First-principles data

## InSnO2 [R-3m], neutral O vacancy, O-rich
DFT-r2SCAN results
E_f: 3.9 eV

## Cu10 Hg3 S20 Sn5 Zn2 [C2, #5], point defect V_Zn[0], Zn-rich
DFT-r2SCAN results
E_f: 2.3 eV

## Cs2 Mg1 O4 Si1 [Cmc2₁, #36], point defect V_O[0], O-rich
r²SCAN+U results
E_f: 6.3 eV

## O6 Pd1 V2 [C2/c, #15], point defect Vac_O[0], O-rich
r²SCAN+U results
E_f: 3.6 eV

## In1 O6 Y3 [Ia-3, #206], point defect V_In[0], In-rich
DFT-r2SCAN results
E_f: 9.0 eV

## Be3 Te4 Zn1 [I-42m, #121], point defect V_Zn[0], Zn-rich
r²SCAN+rVV10 results
E_f: 2.7 eV

## N5 Ti8 [P-4m2, #115], point defect V_N[0], N-rich
DFT-r2SCAN results
E_f: 3.0 eV

## Au4 Cu3 Mg1 [I4/mmm, #139], point defect V_Cu[0], Cu-rich
DFT-r2SCAN results
E_f: 0.4 eV

## MgCd2ZnSe4 [I-42m], neutral Cd vacancy, Cd-rich
r²SCAN+rVV10 results
E_f: 3.9 eV

## Pb4Bi2Te7 [R-3m], neutral Pb vacancy, Pb-rich
r²SCAN+rVV10 results
E_f: 1.7 eV

## Ag1 As1 Ca1 O4 [Cmcm, #63], point defect V_O[0], O-rich
r²SCANh results
E_f: 2.5 eV

## ZnNiGeO4 [Pnma], neutral O vacancy, O-rich
r²SCAN+U results
E_f: 3.9 eV

## Ba5 In4 S7 Te4 [Imm2, #44], point defect V_S[0], S-rich
DFT-r2SCAN results
E_f: 1.9 eV

## C4 Ti3 V1 [R-3m, #166], point defect Vac_C[0], C-rich
DFT-r2SCAN results
E_f: 0.0 eV

## Ba2YFeO5 [P21/c], neutral Fe vacancy, Fe-rich
r²SCAN+U results
E_f: 6.8 eV

## mullite-type Bi₂Ga₄O₉, point defect V_O[0], O-rich
DFT-r2SCAN results
E_f: 4.2 eV

## Bi8 Se3 [R-3m, #166], point defect V_Bi[0], Bi-rich
r²SCAN+rVV10 results
E_f: 0.5 eV

## Bi3SbTe2 [C2/c], neutral Te vacancy, Te-rich
r²SCAN+rVV10 results
E_f: -0.4 eV

## Bi2 Ge1 O5 [Cmc2₁, #36], point defect V_O[0], O-rich
DFT-r2SCAN results
E_f: 3.1 eV

## Ga1 Hf1 Pd2 [P6₃/mmc, #194], point defect V_Hf[0], Hf-rich
DFT-r2SCAN results
E_f: 3.5 eV

## Al1 C1 Y1 [Cmcm, #63], point defect V_Al[0], Al-rich
DFT-r2SCAN results
E_f: 3.2 eV

## ZnAl2SnN4 [I-42m], neutral N vacancy, N-rich
DFT-r2SCAN results
E_f: 3.2 eV

## MoCoPt2 [P4/mmm], neutral Co vacancy, Co-rich
DFT-r2SCAN results
E_f: 1.2 eV

## Ir1 Ni1 O4 [Cmmm, #65], point defect V_O[0], O-rich
DFT-r2SCAN results
E_f: 2.5 eV